r2SCAN+rVV10 with HSE06 band edges predicts that the BaO2(001)/KH(100) heterojunction has a valence band offset Ev(BaO2) − Ev(KH) of -0.17 eV and a conduction band offset Ec(BaO2) − Ec(KH) of -0.82 eV.
r2SCAN+rVV10 gives Hf5Ge3(10-10) on top of GaAs(110) a shortest interatomic distance across the interface of 2.62 angstrom and an interface dipole of -0.71 eV.
r2SCAN+rVV10 gives Pnnm NiSb2(101) on Fm-3m YPo(100) a work of interfacial separation of 1.18 J/m², a shortest interatomic distance across the interface of 2.79 angstrom and a contact potential difference V_CPD of 1.37 eV.
r2SCAN+rVV10 with HSE06 band edges gives F-43m CdTe(110) on Fdd2 Au2O3(110) a valence band offset Ev(CdTe) − Ev(Au2O3) of 0.83 eV and a conduction band offset Ec(CdTe) − Ec(Au2O3) of -0.38 eV.
HSE06 gives the hydrogen interstitial at the interface between In0.25Ga0.75N and the GaN(0001) substrate (2.85×10¹⁴ atoms/cm²) an energy of an interstitial in bulk GaN relative to the main interface site of 0.58 eV, a ΔE (interface interstitial minus main interface site) of 0.00 eV and an energy of an interstitial in bulk In0.25Ga0.75N relative to the main interface site of 0.04 eV.
r2SCAN+rVV10 with HSE06 band edges predicts that the LaSe(100)/BeAl2O4(100) contact (remark: this method failed a lab check: a barrier's change between two metals on one substrate) has a barrier height ΦBn of 3.41 eV and a barrier height ΦBp of 4.99 eV.
r2SCAN+rVV10 gives Si(110) on top of ZnSiAs2(110) a work of separation (WoS) of 2.54 J/m², a shortest interatomic distance across the interface of 2.34 angstrom and an interface dipole of 0.26 eV.
r2SCAN+rVV10 gives PbCl2(101) on top of AgInSe2(110) a work of interfacial separation of 0.48 J/m², a shortest interatomic distance across the interface of 2.57 angstrom and an interface dipole of -0.48 eV.
r2SCAN with HSE06's opening predicts that amorphous SiO2/largely crystalline HfO2 with an oxide layer whose cations are 50% Dy and 50% Sn (remark: a learned potential made the glass; 4f levels left out) has a calculated electronic band gap of the slab model of 3.986 eV.
r2SCAN+rVV10 with HSE06 band edges gives the BeO(10-10)/MgGeAs2(110) heterojunction a valence band offset Ev(BeO) − Ev(MgGeAs2) of -3.62 eV and a conduction band offset Ec(BeO) − Ec(MgGeAs2) of 4.46 eV.
r2SCAN+rVV10 with HSE06 band edges gives the SrZnO2(001)/InSe(0001) [P-6m2] heterojunction a valence band offset Ev(SrZnO2) − Ev(InSe) of -0.29 eV and a conduction band offset Ec(SrZnO2) − Ec(InSe) of 2.46 eV.
r2SCAN+rVV10 gives Ru4Si3(001) on top of NaScO2(10-14) (remark: this method failed a lab check: work of separation) a work of interfacial separation of 1.31 J/m².
r²SCAN gives a Pd2Si/GaN(0001) Schottky junction an interface energy of 1.80 J/m².
r2SCAN with HSE06 band edges gives ZrNi on GaN(0001) (remark: this method failed its lab check) a barrier height ΦBn of 0.85 eV and a barrier height ΦBp of 2.30 eV.
r2SCAN+rVV10 gives BaZnOS(010) on top of CuAlS2(101) a work of interfacial separation of 0.73 J/m², a shortest interatomic distance across the interface of 2.34 angstrom and an interface dipole of -1.61 eV.
r2SCAN+rVV10 predicts that bilayer FeO(OH) has an interlayer separation energy of 0.934 J/m², a tangential stiffness of 87.3 GPa/nm and an interlayer gap between outermost atomic planes of 0.437 angstrom.
r²SCAN predicts that an Y2In/AlGaN2(10-10) Schottky junction has an interface energy of -0.50 J/m².
r²SCAN gives a Hf3Si2/Si(111) Schottky junction, with S segregated at the interface an interface energy of 0.52 J/m².
r2SCAN+rVV10 with HSE06 band edges predicts that the MgSe(100)/WSe2(0001) heterojunction has a valence band offset Ev(MgSe) − Ev(WSe2) of -0.40 eV and a conduction band offset Ec(MgSe) − Ec(WSe2) of 0.73 eV.
r²SCAN gives a ZrB12/BAs(001) Schottky junction an interface energy of 1.84 J/m².
r2SCAN+rVV10 gives Al(001) on SiC(11−20) (4H structure) an interlayer distance at the interface of 1.91 angstrom.
r²SCAN predicts that Pd on InGaAs2(110) has an interface energy of -1.35 J/m².
r²SCAN predicts that a crystalline Re3Ru/a-Al2O3 stack, with 4.5 interfacial O atoms per nm² (remark: a learned potential made the glass; this method failed its lab check) has an effective work function (EWF) of 5.099 eV.
r2SCAN+rVV10 predicts that Al3Sc(111) on SiO2(001) (α-cristobalite structure) has an interlayer distance at the interface of 1.30 angstrom.